Compound; Symmetry; Method; Remark; Result
Al4GaInSe6; Cm; HSE06+D3; -; "minimum first-shell coordination distance d_min of Ga 2.490 Å; distance from Ga to its farthest first-shell neighbor 2.506 Å"
GaInBa2O5; Cm; r²SCAN; -; "minimum first-shell coordination distance d_min of Ga 1.831 Å; distance from Ga to its farthest first-shell neighbor 2.132 Å"
Ga2SiSe; I-42d; HSE; doubtful: two programs disagree under PBEsol; minimum first-shell coordination distance d_min of Ga 2.388 Å
GaCd2AgSe4; Cm; r²SCAN; -; "minimum first-shell coordination distance d_min of Ga 2.373 Å; distance from Ga to its farthest first-shell neighbor 2.544 Å"
GaBr2I; C2/m; r2SCAN+D3(BJ); -; "minimum first-shell coordination distance d_min of Ga 2.274 Å; distance from Ga to its farthest first-shell neighbor 2.476 Å"
Ga2ZnS2TeSe; P1; HSE; doubtful: two programs disagree under PBEsol; minimum first-shell coordination distance d_min of Ga 2.300 Å
GaSF; P3m1; HSE06+D3; doubtful: two programs disagree under rVV10; "minimum first-shell coordination distance d_min of Ga 1.759 Å; distance from Ga to its farthest first-shell neighbor 1.759 Å"
ordered Pd2In0.5Ga2.5; Cm; r²SCAN; -; "minimum first-shell coordination distance d_min of Ga 2.523 Å; distance from Ga to its farthest first-shell neighbor 3.173 Å"